Calculated properties

* In3Ga2N5 in Cm, S substituting for N (site 2 of 5), 1 in 15: HSE calculated largest spacing between adjacent energy levels near the Fermi level 0.591 eV, calculated occupied-unoccupied gap 0.000 eV
* Al₄As₈GaIn₃ in Pm, monoclinic, In_Al× defect (site 2 of 4), 32-atom cell: PBEsol+D3(BJ) calculated largest spacing between adjacent energy levels near the Fermi level 0.629 eV, calculated occupied-unoccupied gap 0.629 eV
* Cs₃RbTe₂ in P-4m2, tetragonal: HSE12s calculated largest spacing between adjacent energy levels near the Fermi level 2.444 eV, calculated occupied-unoccupied gap 2.444 eV
* YAP (AlO₃Y): r2SCANh calculated largest spacing between adjacent energy levels near the Fermi level 7.243 eV, calculated occupied-unoccupied gap 7.243 eV